First-principles data

ordered Zr0.5Ti0.5S2 (P21/m), neutral S self-interstitial, 24-atom cell / HSE / computed maximum gap around the Fermi energy 1.175 eV / computed energy separation between the highest filled and lowest empty states 1.175 eV
WMo2AlN4 (Cm) / PET-OMAD-S (machine-learned potential) (remark: doubtful: it relaxed to a cell whose proportions differ from the given one's by over 8%) / volume per atom 12 A^3/atom
ordered Hf0.5Zr0.5GeO4 (I-4) / GGA-PBE / unit cell dimension a 4.900 Å / c-axis lattice parameter 10.64 Å
Nb2C (11-20) (P-3m1), 4.7 Å film / GGA-PBEsol / mean density of states in a window of roughly ±0.2 eV centred on E_F 0.845 states/eV per atom
ordered YCI0.5Br0.5, substitutional Se impurity at the Br site in a sheet, 1 in 4 / GGA-PBE (remark: doubtful) / E_vac − E_F 5.1 eV
ordered La2Hf0.5Ti1.5O7 (R-3m) / MACE-MPA-0 (machine-learned potential) / VRH shear modulus G 84.25 GPa / Young's modulus (Voigt–Reuss–Hill average) 218.5 GPa / frequency of the highest optical mode at Γ in the computed cell 695.4 cm⁻¹ / enthalpy of mixing ΔH_mix from the Fd-3m end members La2Ti2O7 and La2Hf2O7 0.563 meV/atom / ν_VRH 0.297 / longitudinal wave velocity of the polycrystalline aggregate 6.854 km/s
InGaAlAs3 (11-20) (P3m1), 6.2 Å film / revTPSS / electron affinity (EA) 4.8 eV
In6AlP3Sb4 (Cm), Zn substituting for In (site 4 of 6), 1 in 18 / GGA-PBEsol / computed energy separation between the highest filled and lowest empty states 0.000 eV